Simulation summary

Compound  Case  Method  Remark  Initial-state chemical shift of the In 1s binding energy from its mean in the defect-free film [eV]  Initial-state In 1s core-level shift (CLS) from the same atom's binding energy in the pristine structure [eV]
melt-quenched amorphous InGaZnO₄ (quench rate 3 K/ps)  In atom (neighbours O at 2.03, 2.17, 2.20, 2.28 and 2.42 Å; H at 1.80 Å; nearest metal Ga at 2.96 Å; 1.8 Å from the defect) at interstitial H (charge -1; as H on metal; nearest metals In at 1.8 Å, Zn at 1.9 Å, Zn at 2.1 Å, Zn at 2.3 Å and In at 3.2 Å)  r2SCAN  not checked against measurements; a learned potential made the glass; usually not the lowest form at this charge; includes a lasting rearrangement of the glass; without the cell's charged background, about 0.2 eV higher per unit of positive charge; with the core hole its sign may differ  -0.18  -0.14